Computed values

[r2SCAN] magnesia, Ag at the Mg position (AgMg), 1 of 16 replaced: total magnetic moment per cell = 0.999 Bohr magnetons, largest atomic spin magnetic moment = 0.434 Bohr magnetons
[r2SCAN+D3(BJ)-ATM] InAl4P4Sb (space group R3m), neutral P vacancy (site 4 of 4), 40-atom cell (remark: doubtful: the moment doesn't fit the electron count, so bands are partly filled on this k-mesh): total magnetic moment per cell = 0.778 Bohr magnetons, largest atomic spin magnetic moment = 0.083 Bohr magnetons